Simulation summary

According to hybrid DFT (HSE06), TlPd7 (I4/mmm) (remark: without LO-TO splitting) has a maximum zone-center phonon frequency (no LO-TO splitting) of 197 cm⁻¹. According to hybrid DFT (HSE06), CuY2O2 (I4/mmm) (remark: without LO-TO splitting) has a maximum zone-center phonon frequency (no LO-TO splitting) of 534 cm⁻¹. According to r2SCAN+rVV10, Sn2As2Te5 (P-3m1) (under biaxial strain of +2% in the (0001) plane) (remark: without LO-TO splitting) has a maximum zone-center phonon frequency (no LO-TO splitting) of 172 cm⁻¹. According to PET-MAD-S 1.6 (machine-learned potential), Au3VSe4 (P-43m) (remark: without LO-TO splitting) has a maximum zone-center phonon frequency (no LO-TO splitting) of 278 cm⁻¹. According to hybrid DFT (HSE06), MnMg3Se2Te2 (R3m) (remark: not the ground state; without LO-TO splitting) has a maximum zone-center phonon frequency (no LO-TO splitting) of 313 cm⁻¹. At the DFT-PBEsol level, Li3Sb (Pm-3n) (remark: without LO-TO splitting) shows a maximum zone-center phonon frequency (no LO-TO splitting) of 490 cm⁻¹. At the SevenNet-l3i5 (machine-learned potential) level, TaV3N4 (Cmm2) (remark: without LO-TO splitting) shows a maximum zone-center phonon frequency (no LO-TO splitting) of 674 cm⁻¹. At the GFN1-xTB (tight binding) level, Ge2C3 (R3m) (remark: without LO-TO splitting) shows a maximum zone-center phonon frequency (no LO-TO splitting) of 947 cm⁻¹.